Simulation summary

[M08-SO] RbK2H2F (I4/mmm), +1.5% biaxial strain in the (001) plane, other dimensions held: calculated Eg = 6.62 eV
[DFT (LDA)] Mg2CoZn2Ag (C2/m): calculated Eg = 0.00 eV